Computed values

Al3Sc (scandium trialuminide) (space group Pm-3m), Al_i, (Al-Al)_Al dumbbell interstitial, ~⟨100⟩ orientation by r2SCAN + dilute-defect thermodynamics with r2SCAN vibrations (remark: not checked against measurements) => log₁₀ of the thermal-equilibrium defect concentration per lattice site at 400 °C at exact stoichiometry -20.0, log₁₀ of the thermal-equilibrium defect concentration per lattice site at 400 °C for an 0.2 at.% Al excess -17.6, log₁₀ of the thermal-equilibrium defect concentration per lattice site at 400 °C for an 0.2 at.% Sc excess -22.3
Al3Ni (space group Pnma), Ni_i, interstitial void site, not a split interstitial, lowest-energy configuration found by r2SCAN + dilute-defect thermodynamics with r2SCAN vibrations (remark: not checked against measurements) => log₁₀ of the thermal-equilibrium defect concentration per lattice site at 400 °C at exact stoichiometry -8.5, log₁₀ of the thermal-equilibrium defect concentration per lattice site at 400 °C for an 0.2 at.% Al excess -13.6, log₁₀ of the thermal-equilibrium defect concentration per lattice site at 400 °C for an 0.2 at.% Ni excess -4.6
OsAl (space group Pm-3m), Os_Al by PBEsol + dilute-defect thermodynamics with r2SCAN vibrations (remark: not checked against measurements; uses lower magnetic states in which it wasn't relaxed) => log₁₀ of the thermal-equilibrium defect concentration per lattice site at 400 °C at exact stoichiometry -7.2, log₁₀ of the thermal-equilibrium defect concentration per lattice site at 400 °C for an 0.2 at.% Al excess -11.8, log₁₀ of the thermal-equilibrium defect concentration per lattice site at 400 °C for an 0.2 at.% Os excess -2.7
ZrAl (space group Cmcm), Zr_Al–Al_i complex, minimum-energy arrangement from the configurations searched by PBEsol + dilute-defect thermodynamics with r2SCAN vibrations (remark: not checked against measurements) => log₁₀ of the thermal-equilibrium defect concentration per lattice site at 400 °C at exact stoichiometry -23.5, log₁₀ of the thermal-equilibrium defect concentration per lattice site at 400 °C for an 0.2 at.% Al excess -26.3, log₁₀ of the thermal-equilibrium defect concentration per lattice site at 400 °C for an 0.2 at.% Zr excess -20.6